Computed values

At the DFT (PBEsol) level, Co₄CuAl₃ [P4mm] shows a net magnetic moment μ of 0.6 μB per atom.